First-principles data

We ran r2SCAN+rVV10 on a (011)-oriented surface of beta-P$_4$S$_3$I$_2$ and found that its surface energy γ is 0.17 J/m².
When RbSi$_3$BP$_4$ (space group P2$_1$/m) is calculated with vdW-DF-cx, the E$_{form}$ is -0.30 eV atom⁻¹.
When SrGa$_4$O$_7$ (space group P6$_3$/m) is calculated with hybrid DFT (HSE06), the theoretical smallest direct band-gap energy E$_g$,dir is 4.87 eV.
When Ni24Ru3OsZn4 (space group Pm-3m) is calculated with DFT (r2SCAN), the magnetization M is 0.64 μB/atom.
When Mn$_8$Fe$_6$Si$_4$Bi$_5$ (space group Cmmm) is calculated with DFT (r2SCAN), the weighted surface energy of the Wulff shape is 0.61 J/m², the area fraction of the dominant facet family in the Wulff shape is 39 %, the equilibrium morphology flatness is 1.11, the Wulff shape elongation is 1.57, the Wulff shape sphericity Ψ is 0.85 and the formation energy E$_f$ of 5 nm NPs is 0.119 eV atom⁻¹.
We ran DFT (r2SCAN) on the (0001) surface of Ti3C2Sb (space group P63/mmc) and found that its surface energy γ is 0.91 J/m².
When BaSm$_2$PtO$_5$ (space group P4/mbm) is calculated with the study of doping limits (r2SCAN, against HSE06's band edges), the E$_C$ − E$_F$ at the n-type doping limit is 1.70 eV, the Fermi-level limit for hole doping, measured upward from the top of the valence band is 0.35 eV and the doping limit (lesser of n-type and p-type) is 0.35 eV.
When a (001)-oriented surface of TiV$_5$C$_3$ (space group C2/m) is calculated with r2SCAN+rVV10, the surface energy γ is 3.21 J/m².
When Mn$_4$Co$_4$Rh$_4$SnSb$_3$ (space group P$\bar{4}$3m) is calculated with DFT (r2SCAN), the volume per atom is 14.6 Å³ per atom.
When Mn$_{15}$FeV$_4$N$_{20}$ (space group P4/m) is calculated with DFT (r2SCAN), the bulk modulus is 218 GPa.
When K$_3$Si$_2$C$_{12}$ (space group P$\bar{3}$m1) is calculated with DFT (r2SCAN), the E$_{form}$ is -0.03 eV atom⁻¹.
Experimentally, As2O5 (P212121) has a cohesive energy of 4.0329 eV per atom (0 K). Experimentally, As2O5 (phase not stated) has a density of 4.32 g/cm³ (described as amorphous powder). When As2O5 (space group P21/c) is calculated with DFT (r2SCAN), the crystallographic density D$_x$ is 4.78 g/cc, the formation energy with respect to competing phases is 60 meV per atom and the cohesive energy per atom is 4.00 eV atom⁻¹.